First-principles data

Compound  Space group  System  Theory  Remark  Result
the first transition state in the aqueous cleavage of the Si-N bond of Si(NHSiH3)(NH2)2-NH2 (a cluster model of silicon nitride) by HF  -  3 further explicit waters, etchant at 1 mol/L, associative path; at this point: Si-F forms  B3LYP-D4/C-PCM  -  length of the Si–N bond to the leaving group 1.871 Å; imaginary-mode frequency ν_i (magnitude) 119 cm-1; length of the partially formed Si-F bond 2.351 Å; ∠(forming bond, bond to LG) 74 °
gas-phase dissociative electron attachment e⁻ + SiCl3(OSiMe3) → SiCl3 + OSiMe3⁻  -  -  PBE0-D3(BJ)//ωB97X-D3(BJ)  not checked against measurements  thermochemical onset at 0 K 2.88 eV
HNEt2 adsorbed on bare Co(0001)  -  coverage 1.19 per nm², intact  rev-vdW-DF2  the same calculation in r2SCAN+rVV10 missed its lab check  binding energy to the surface (negative if bound) -1.11 eV
gaseous AlH3(CO)  -  name: carbonyltrihydridoaluminium  ωB97X-D3(BJ)  -  Al–H distance (center to ligand) 1.589 Å; Al–C distance 2.218 Å; θ(C–Al–H) 95 °; angle between two Al–H bonds 119 °
Si(OEt)4 adsorbed on hydroxylated monoclinic ZrO2(-111), with 4.5 bridging OH per nm²  -  coverage 0.75 per nm², intact  RPBE-D3//r²SCAN+rVV10  not checked against measurements; a bond of the surface opens  binding energy to the surface (negative if bound) -1.87 eV
the reaction chd* → cyclo[CH2CHCHCHCHCH]* + H* on Ru(0001) precovered with 1.9 (EtCp) per nm²  -  1.59 nm² cell, chd: 1,3-cyclohexadiene  rev-vdW-DF2  this method missed its lab check on clean surfaces' barriers  forward barrier E_a,fwd, referenced to the adsorbed reactant 0.24 eV
gaseous AlH(CF3)  -  name: hydrido(trifluoromethyl)aluminium  ωB97M-V without VV10//ωB97X-D3(BJ)  -  dipole moment 2.74 D
gas-phase ion-pair formation e⁻ + InMe(OH)2 → In(OH)2⁻ + CH3⁺ + e⁻  -  -  r²SCAN-D4//ωB97X-D3(BJ)  not checked against measurements  thermochemical onset at 0 K 10.22 eV
wurtzite GaN  P6₃mc, #186  Ge_N, net spin 1 μB at charge +4 and 2 μB at charge +3, in a metastable form at charge +4  HISS  it has rearranged away from the named sites; one charge is never the lowest (negative U); the same atoms are lower as another defect; the spin is unsure; a lower electronic state was found; such values missed their lab check  vertical transition energy for radiative electron capture, initial charge state +4 1.34 eV; E_abs for hole photoemission to the valence band from q = +4 (vertical) 2.72 eV
free pair of neutral nitrogen and platinum atoms  -  lowest electronic state found, classical scattering by the repulsive part of the potential, Pt striking N at rest, by laboratory energy  scalar-relativistic r²SCAN  not checked against measurements  nuclear stopping cross-section S_n(E) at E = 1493 eV 503 eV Å²; nuclear stopping cross-section S_n(E) at E = 4478 eV 951 eV Å²; nuclear stopping cross-section S_n(E) at E = 14928 eV 1670 eV Å²; nuclear stopping cross-section S_n(E) at E = 44783 eV 2390 eV Å²
amorphous In-Ga-Zn oxide (In:Ga:Zn = 2:1:1)  -  O atom (neighbours Ga at 1.91 Å (which has 5 O), Zn at 1.97 Å (4 O), In at 2.17 Å (6 O), Zn at 2.34 Å (5 O); 2.36 Å from the defect) at interstitial H (charge 0; as H on metal; nearest metals Ga at 1.9 Å, Zn at 2.6 Å, Ga at 2.7 Å, Ga at 2.8 Å and In at 2.9 Å)  HSE06 on r²SCAN geometries  a learned potential made the glass; this form is never the stable one in HSE06  A_iso(¹⁷O) -17.7 MHz; oxygen-17 principal hyperfine parameter A of smallest magnitude 8.4 MHz; principal value of A(¹⁷O) with the second-largest magnitude 8.7 MHz; oxygen-17 principal hyperfine parameter A of largest magnitude -70.3 MHz
clean (110) surface of molybdenum  -  surface Mo atom (bonded to 10 Mo, and to 2 C and Ru of the adsorbate; 0.1 Å above the adsorbate-free surface's top heavy atom; one of 2 alike) beside intact adsorbed Ru(EtCp)2, coverage 0.89 per nm²  PBEsol ΔSCF on r²SCAN+rVV10 geometries  its lab check passed, but had no case like this; partly dissociated, with a bond stretched by over 18%  Fermi-referenced Mo 3d5/2 XPS binding energy calibrated to a single measured peak 227.86 eV; ΔBE(Mo 3d5/2) vs. the substrate peak -0.04 eV
InGaZnO₄ in the amorphous phase  -  Ga atom (bonded to 4 O; 2.74 Å from the defect) at interstitial H (charge +1; as a hydroxyl; nearest metals Ga at 2.5 Å, Zn at 2.5 Å, Zn at 2.7 Å, Ga at 2.7 Å and Ga at 2.8 Å)  DFT-r2SCAN  not checked against measurements; a learned potential made the glass; includes a lasting rearrangement of the glass; without the cell's charged background, about 0.2 eV higher per unit of positive charge; with the core hole its sign may differ  Ga 1s XPS binding energy shift (initial-state approximation) referenced to the mean of all Ga sites in the defect-free film 0.21 eV; defect-induced initial-state shift in the Ga 1s binding energy of the same atom 0.18 eV
rhombohedral Sb₂Te₃  R-3m, #166  Fe_Sb  DD-RSH-CAM  this charge state isn't settled  minimum Fe–Te interatomic distance in charge state -1 2.87 Å; magnitude of the Fe displacement from its lattice site for defect charge -1 0.12 Å
Σ11 (441)/(-2-25)[1-10] asymmetric tilt grain boundary in diamond-cubic Si  -  -  DFT-r2SCAN  from thin grains and few k-points, so it can be tenths of an eV off  highest occupied state energy referenced to the bulk valence-band maximum -0.04 eV; energy of the lowest empty state relative to the bulk conduction-band edge -0.08 eV
surface-bound C atom on the Al-terminated RuAl(100) slab  -  1.4 C atoms/nm², most stable site  RPBE on rescaled rev-vdW-DF2 geometries  the same calculation in rev-vdW-DF2 missed its lab check on pure metals  C adatom binding energy (gas reference: CH₄ − 2 H₂, exothermic negative) 2.81 eV
Ru_4 on bare wz-ZnO(10-10)  -  lowest form found, unreacted with the surface  r²SCAN+rVV10  this method missed its lab check; rests on an intact structure that is metastable against reacting with the surface; its magnetic state differs between methods  E_b/n relative to isolated adatoms (positive = attractive) 1.62 eV; energy to remove one atom from the cluster as an isolated adatom 2.03 eV; reaction energy for dissociation into adsorbed fragments of 2 and 2 atoms 2.13 eV
RuCl₄ + CH₃OH → Ru(CH₃O)Cl₃ + HCl (gas-phase protonolysis)  -  -  ωB97X-D3(BJ)  a ground state's spin is unsure  r(Ru–Cl) of the reacting bond in the first reactant 2.16 Å; Ru-Cl Mayer BO (reacting bond, reactant 1) 1.10; Hirshfeld charge of Ru in the first reactant 0.51 e
α-cristobalite SiO₂(101) with 4.9 Q3 silanols (single Si-OH) per nm²  -  reaction O-W(NtBu)2(NMe2)* + H2O → O-W(NtBu)2(OH)* + HNMe2 (co-reactant's ligand exchange; following O-H* + W(NtBu)2(NMe2)2 → O-W(NtBu)2(NMe2)* + HNMe2; the grafted W is bonded to one O of the surface), 1.63 nm² cell  transition-state theory on ωB97M-V//r²SCAN+rVV10  r2SCAN+rVV10 missed its lab check on barriers; the products lie above the transition state  common logarithm of the barrier-crossing frequency per free site, in s⁻¹, from the gas at 1 Torr and 100 °C 1.4; common logarithm of the barrier-crossing frequency per free site, in s⁻¹, from the gas at 1 Torr and 200 °C 1.3; common logarithm of the barrier-crossing frequency per free site, in s⁻¹, from the gas at 1 Torr and 300 °C 1.2; common logarithm of the barrier-crossing frequency per free site, in s⁻¹, from the gas at 1 Torr and 400 °C 1.2; common logarithm of the rate constant in s⁻¹ for the adsorbed reactant to cross the barrier at 100 °C 4.1; common logarithm of the rate constant in s⁻¹ for the adsorbed reactant to cross the barrier at 200 °C 5.7
zincblende InP  -  Pd_In  DD-RSH-CAM  less sure for a partly filled d or f shell  transition level ε(+/0) measured from the VBM 0.27 eV; transition level ε(+/0) measured down from the CBM 1.18 eV; transition level ε(0/−) measured from the VBM 0.56 eV; transition level ε(0/−) measured down from the CBM 0.89 eV
ion-pair production in the gas phase (e + SiH₂FBr → SiHFBr⁺ + H⁻ + e)  -  -  r²SCAN-D4//ωB97X-D3(BJ)  not checked against measurements  thermochemical onset at 0 K 11.11 eV
gas-phase dissociative ionization e⁻ + Ru(cod)(CO)2 → Ru(cod)(CO)⁺ + CO + 2 e⁻  -  cod: 1,5-cyclooctadiene  r²SCAN-D4//ωB97X-D3(BJ)  not checked against measurements  thermochemical onset at 0 K 8.37 eV
Si₄O₅N₂ glass  -  one CO2 molecule, at one cell's bottleneck, in a ring of 8 Si, 3 N and 5 O atoms, centred 1.88 Å from the nearest atom of the undisturbed glass, closest contact C to O 2.39 Å  r²SCAN+rVV10  a learned potential made the glass; for the intact gas, which may also react with the glass  hopping distance for the barrier crossing 4.2 Å; max. net displacement of a matrix atom in the diffusion jump 0.6 Å; energy barrier for that single jump from its higher-energy side at coarser settings 0.32 eV; single-jump E_a from the more stable side (coarser settings) 1.16 eV
Pca2₁ HfO₂ with Y on 12.5% and Nb on 12.5% of the cation sites  -  stress-free, one quasi-random Hf24Y4Nb4O64 cell, uniform polarization reversal through the tetragonal structure  r²SCAN+rVV10  -  volume per cation site at the transition state 33.72 Å3; theoretical electronic band gap (at the transition state) 3.60 eV